Calculated properties

Cd3ZnS3Te (Pm) | Stillinger-Weber (force field) | compression modulus 62 GPa
Ag2ZnSiS4 (Pc), +1.5% biaxial strain in the (010) plane | AM05 | calculated min. direct gap 1.773 eV [measured: unstrained Ag2ZnSiS4 (Pc): optical gap = 3.28 eV]
Ti₂VC₃ (P4/mmm, tetragonal) | HISS | D(E) averaged from about 0.4 eV below to about 0.4 eV above E_F 0.234 states/eV per atom
SnPb₃C₂Ge₂ (Pmm2, orthorhombic), -0.8% biaxial strain parallel to (001) | r²SCAN | longest center-to-vertex distance in the Sn coordination polyhedron 2.266 Å | strain component in the direction normal to (001) 0.826 %
PtN2O2 (R-3m), +3% biaxial strain in the (0001) plane | HSE06+D3 | unit cell dimension a 3.215 Å | ρ 5.921 g/cm³ | average nearest-neighbor distance 1.668 Å | min. Pt–1NN distance 2.045 Å | longest center-to-vertex distance in the Pt coordination polyhedron 2.045 Å | strain component in the direction normal to (0001) -2.138 %
ZrIr₂Zn (P4/mmm, tetragonal) | r²SCAN (remark: doubtful) | mean magnitude of the group velocity on the Fermi surface 5.884 10⁵ m/s
W2IrNi (Pmmm) | optPBE-vdW | D(E) averaged from about 0.4 eV below to about 0.4 eV above E_F 0.713 states/eV per atom
MoGeSi (I4mm, tetragonal) | r²SCAN | D(E) averaged from about 0.2 eV below to about 0.2 eV above E_F 0.084 states/eV per atom